## cubic diamond (C), Ruᵢ, Δμ_i = 0 for all elements, relative to the elemental phases
HSE06 results
remark: a lower state may be missing; a hybrid suits this metal reservoir poorly; not checked against measurements
formation energy in the +2 charge state with the Fermi level at the valence band maximum: 16.00 eV